First-principles data

When Ca₂CuAu₃Ge₄ (calcium copper gold germanide) (P4̄m2, tetragonal) is calculated with DFT (r2SCAN), the spectral reflectance R(λ) at 450 nm is 40 %, the spectral reflectance R(λ) at 550 nm is 43 %, the spectral reflectance R(λ) at 633 nm is 57 % and the spectral reflectance R(λ) at 650 nm is 59 %.

We ran r2SCAN+rVV10 on Bi (bismuth) (Pmmn, orthorhombic) and found that its spectral reflectance R(λ) at 450 nm is 86 %, its spectral reflectance R(λ) at 550 nm is 86 %, its spectral reflectance R(λ) at 633 nm is 85 % and its spectral reflectance R(λ) at 650 nm is 85 %.

We ran DFT (r2SCAN) on intermetallic Fe₂Pt₃Cu₂ (Cmmm, orthorhombic) and found that its spectral reflectance R(λ) at 450 nm is 60 %, its spectral reflectance R(λ) at 550 nm is 59 %, its spectral reflectance R(λ) at 633 nm is 62 % and its spectral reflectance R(λ) at 650 nm is 62 %.

When CaAg4 (I4/m) is calculated with DFT (r2SCAN), the spectral reflectance R(λ) at 450 nm is 69 %, the spectral reflectance R(λ) at 550 nm is 75 %, the spectral reflectance R(λ) at 633 nm is 76 % and the spectral reflectance R(λ) at 650 nm is 76 %.

We ran DFT (r2SCAN) on TaRu₂P (tantalum ruthenium phosphide) (Pnma, orthorhombic) and found that its spectral reflectance R(λ) at 450 nm is 59 %, its spectral reflectance R(λ) at 550 nm is 57 %, its spectral reflectance R(λ) at 633 nm is 56 % and its spectral reflectance R(λ) at 650 nm is 56 %.

We ran DFT (r2SCAN) on intermetallic Ag₃Zn₁₂Ga (P4/mmm, tetragonal) and found that its spectral reflectance R(λ) at 450 nm is 82 %, its spectral reflectance R(λ) at 550 nm is 85 %, its spectral reflectance R(λ) at 633 nm is 89 % and its spectral reflectance R(λ) at 650 nm is 89 %.

When intermetallic Ag₂Al₃ (P1̄, triclinic) is calculated with DFT (r2SCAN), the spectral reflectance R(λ) at 450 nm is 73 %, the spectral reflectance R(λ) at 550 nm is 77 %, the spectral reflectance R(λ) at 633 nm is 80 % and the spectral reflectance R(λ) at 650 nm is 81 %.

We ran DFT (r2SCAN) on intermetallic SrPb (Cmcm, orthorhombic) and found that its spectral reflectance R(λ) at 450 nm is 53 %, its spectral reflectance R(λ) at 550 nm is 49 %, its spectral reflectance R(λ) at 633 nm is 48 % and its spectral reflectance R(λ) at 650 nm is 47 %.

When intermetallic Sr₃Pt₃Al (Cmcm, orthorhombic) is calculated with DFT (r2SCAN), the spectral reflectance R(λ) at 450 nm is 38 %, the spectral reflectance R(λ) at 550 nm is 45 %, the spectral reflectance R(λ) at 633 nm is 50 % and the spectral reflectance R(λ) at 650 nm is 51 %.

When Sc₈SiSe₄S₃ (R3̄m, rhombohedral) is calculated with DFT (r2SCAN), the spectral reflectance R(λ) at 450 nm is 26 %, the spectral reflectance R(λ) at 550 nm is 31 %, the spectral reflectance R(λ) at 633 nm is 31 % and the spectral reflectance R(λ) at 650 nm is 33 %.

When SrRhAs₂ (strontium rhodium arsenide) (Imm2, orthorhombic) is calculated with DFT (r2SCAN), the spectral reflectance R(λ) at 450 nm is 43 %, the spectral reflectance R(λ) at 550 nm is 43 %, the spectral reflectance R(λ) at 633 nm is 39 % and the spectral reflectance R(λ) at 650 nm is 39 %.

When ordered Ba₀.₇₅Sr₀.₂₅Al₂ (R3m, rhombohedral) is calculated with DFT (r2SCAN), the spectral reflectance R(λ) at 450 nm is 58 %, the spectral reflectance R(λ) at 550 nm is 58 %, the spectral reflectance R(λ) at 633 nm is 63 % and the spectral reflectance R(λ) at 650 nm is 65 %.

When intermetallic SrAcGa₃ (Cmcm, orthorhombic) is calculated with DFT (r2SCAN), the spectral reflectance R(λ) at 450 nm is 46 %, the spectral reflectance R(λ) at 550 nm is 47 %, the spectral reflectance R(λ) at 633 nm is 48 % and the spectral reflectance R(λ) at 650 nm is 47 %.

We ran DFT (r2SCAN) on intermetallic BaCaMgGa (F4̄3m, cubic) and found that its spectral reflectance R(λ) at 450 nm is 62 %, its spectral reflectance R(λ) at 550 nm is 64 %, its spectral reflectance R(λ) at 633 nm is 59 % and its spectral reflectance R(λ) at 650 nm is 59 %.

When intermetallic Ba₂NiRh (R3m, rhombohedral) is calculated with r2SCAN+rVV10, the spectral reflectance R(λ) at 450 nm is 47 %, the spectral reflectance R(λ) at 550 nm is 45 %, the spectral reflectance R(λ) at 633 nm is 42 % and the spectral reflectance R(λ) at 650 nm is 43 %.

When Sc2CuZn (P4/mmm) is calculated with DFT (r2SCAN), the spectral reflectance R(λ) at 450 nm is 42 %, the spectral reflectance R(λ) at 550 nm is 41 %, the spectral reflectance R(λ) at 633 nm is 44 % and the spectral reflectance R(λ) at 650 nm is 45 %.

We ran DFT (r2SCAN) on ScMgAgGa (F-43m) and found that its spectral reflectance R(λ) at 450 nm is 46 %, its spectral reflectance R(λ) at 550 nm is 46 %, its spectral reflectance R(λ) at 633 nm is 48 % and its spectral reflectance R(λ) at 650 nm is 50 %.

We ran DFT (r2SCAN) on intermetallic Mg₂Ir₃PtSn₄ (P4̄m2, tetragonal) and found that its spectral reflectance R(λ) at 450 nm is 54 %, its spectral reflectance R(λ) at 550 nm is 57 %, its spectral reflectance R(λ) at 633 nm is 56 % and its spectral reflectance R(λ) at 650 nm is 56 %.

When Ca3MgAu2 (Immm) is calculated with DFT (r2SCAN), the spectral reflectance R(λ) at 450 nm is 71 %, the spectral reflectance R(λ) at 550 nm is 68 %, the spectral reflectance R(λ) at 633 nm is 68 % and the spectral reflectance R(λ) at 650 nm is 67 %.

We ran DFT (r2SCAN) on BaIr2P2 (I4/mmm) and found that its spectral reflectance R(λ) at 450 nm is 33 %, its spectral reflectance R(λ) at 550 nm is 38 %, its spectral reflectance R(λ) at 633 nm is 38 % and its spectral reflectance R(λ) at 650 nm is 39 %.

When intermetallic Y₃Ga₂ (P4/mbm, tetragonal) is calculated with DFT (r2SCAN), the spectral reflectance R(λ) at 450 nm is 35 %, the spectral reflectance R(λ) at 550 nm is 50 %, the spectral reflectance R(λ) at 633 nm is 60 % and the spectral reflectance R(λ) at 650 nm is 61 %.

We ran DFT (r2SCAN) on intermetallic MgIr₂Ga (Fm3̄m, cubic) and found that its spectral reflectance R(λ) at 450 nm is 45 %, its spectral reflectance R(λ) at 550 nm is 45 %, its spectral reflectance R(λ) at 633 nm is 42 % and its spectral reflectance R(λ) at 650 nm is 41 %.

We ran DFT (r2SCAN) on intermetallic MgPd₂Ag₂ (C2/m, monoclinic) and found that its spectral reflectance R(λ) at 450 nm is 51 %, its spectral reflectance R(λ) at 550 nm is 53 %, its spectral reflectance R(λ) at 633 nm is 58 % and its spectral reflectance R(λ) at 650 nm is 60 %.

When intermetallic SrNi₂In (R3̄m, rhombohedral) is calculated with DFT (r2SCAN), the spectral reflectance R(λ) at 450 nm is 51 %, the spectral reflectance R(λ) at 550 nm is 49 %, the spectral reflectance R(λ) at 633 nm is 49 % and the spectral reflectance R(λ) at 650 nm is 49 %.